crystal, space group, method, magnetic moment [Bohr magnetons per atom]
zirconium molybdenum germanide ZrMoGe, Pnma, r2SCAN, 0.00
La-Ni-Pt compound LaNiPt₄, Cmmm, r2SCAN, 0.17